{"formula": "Cs₂SrZnI₂Br₄", "sg": "I4/mmm", "xc": "DFT-PBEsol", "lowest optical phonon at the zone centre (negative if imaginary) [cm⁻¹]": -27.60}
{"formula": "AgCuIn2Te4", "sg": "I-42m", "xc": "PET-OMat-S (machine-learned potential)", "lowest optical phonon at the zone centre (negative if imaginary) [cm⁻¹]": 36.31}
{"formula": "Ba₂SrAs₂", "sg": "P3̄m1", "case": "-1.5% isotropic strain within the (0001) plane", "xc": "DFT-PBEsol", "lowest optical phonon at the zone centre (negative if imaginary) [cm⁻¹]": 68.95}
{"formula": "MgHfPd2", "sg": "Fm-3m", "xc": "DFT-PBEsol", "lowest optical phonon at the zone centre (negative if imaginary) [cm⁻¹]": 102.7}
{"formula": "BeCd₃S₄", "sg": "I4̄2m", "xc": "DFT-PBEsol", "lowest optical phonon at the zone centre (negative if imaginary) [cm⁻¹]": 61.17, "mean electronic relative permittivity": 6.160, "long-wavelength refractive index (mean over directions)": 2.482, "birefringence (extraordinary less ordinary index)": -0.024}
{"formula": "RbCu₃SSe", "sg": "P3m1", "xc": "DFT-PBEsol", "lowest optical phonon at the zone centre (negative if imaginary) [cm⁻¹]": 66.51}
{"formula": "RaMgPH", "sg": "P3m1", "case": "-1% biaxial strain in the (0001) plane", "xc": "hybrid DFT (HSE06)", "lowest optical phonon at the zone centre (negative if imaginary) [cm⁻¹]": 119.9}
{"formula": "antiferroelectric potassium cyanide", "case": "shear strain of +2.25% between the [001] and [100] directions", "xc": "r2SCAN+D3(BJ)", "lowest optical phonon at the zone centre (negative if imaginary) [cm⁻¹]": 54.42, "mean electronic relative permittivity": 2.048, "long-wavelength refractive index (mean over directions)": 1.431, "experiment": "unstrained KCN (Fm-3m): refractive index 1.41 (single crystal, at 589 nm, 298 K)"}